Simulation summary

| formula | space group | case | functional | remark | result |
|---|---|---|---|---|---|
| potassium aluminum sulfide (KAlS₂) | C2/c, monoclinic | (001) surface, 5.1-Å-thick slab | r2SCAN | doubtful: the cells may differ in a second way, such as a distortion that only some of them made, so their differences needn't come from the stated change | surface formation energy 0.33 J/m2 |
| intermetallic HfCo₄Zn₈ | C2/m, monoclinic | neutral point defect V_Zn (14-fold site), 26 atoms per supercell, pure elements as reference | PBEsol | - | formation energy 1.37 eV |
| CaMgF4 | C2/c | (110) surface, 9.6 Å film | r2SCAN+D4 | - | calculated direct gap E_g,dir 6.983 eV |
| intermetallic La₂RhAu₃Zn₄ | P-4m2, tetragonal | neutral point defect V_Au (5-fold site), 30-atom supercell | r2SCAN+SOC | - | density of states within about 0.4 eV of the Fermi energy 0.573 states/eV per atom |
| B2 O6 Pb1 Ra1 | R-3, rhombohedral | neutral point defect Hᵢ, 40-atom supercell | rVV10 | - | total spin magnetic moment of the cell 1 Bohr magnetons; maximum site-projected spin moment 0.344 Bohr magnetons |
| intermetallic Pt₃Cu₄ | R3m, rhombohedral | - | MEAM (force field) | - | bulk modulus 192 GPa |
| ordered Ge₀.₄Si₀.₆ | I-4m2, tetragonal | point defect Sn_Si (site 2 of 3), sublattice concentration 1/18 | WC | doubtful: it includes the strain energy of another functional's geometry | substitution energy E_sub 0.43 eV |
| intermetallic Ta₆W₅Mo | Immm, orthorhombic | - | r2SCAN | without LO-TO splitting | maximum zone-center phonon frequency (no LO-TO splitting) 224 cm-1 |
| molybdenum nickel boride (MoNiB₂) | - | slab model of the (001) surface, thickness ≈ 13 Å, indices referred to the ordered cell | TM | - | density of states within about 0.2 eV of the Fermi energy 0.313 states/eV per atom |
| Ta2AlC MAX phase | P63/mmc | (10-10) surface, 13.3 Å film | r2SCAN | - | work function 4.23 eV |
| ordered Mg₂PdGa₀.₅Al₀.₅ | P-6m2, hexagonal | point defect Au_Pd (next to 3 Al and 8 Mg), sublattice concentration 1/8 | PBEsol | doubtful | substitution energy E_sub 0.30 eV |
| Cu1 Ga2 In2 O8 Zn1 | Pm, monoclinic | - | r2SCAN | - | photon energy at which the absorption coefficient reaches 10 μm⁻¹ 3.281 eV; reflectivity R(λ = 589 nm) 13.13 %; n at 589 nm 2.134; extinction coefficient k at 589 nm 0.066; n at 193 nm 1.995; extinction coefficient k at 193 nm 0.517 |